r2SCAN+rVV10 gives HfI4 adsorbed on a full inhibitor layer of acetic acid (bound by AcOH + OH* → C2H3O2* + H2O; 3.4 per nm²) on a-SiO2 with a surface OH coverage of 4.1 per nm² (slab cell with a surface area of 1.45 nm²) (remark: not checked against measurements; one patch of a glass that a learned potential made; the slab has a lower form) a molecular adsorption energy, E(surface + molecule) − E(surface) − E(molecule) of -1.51 eV.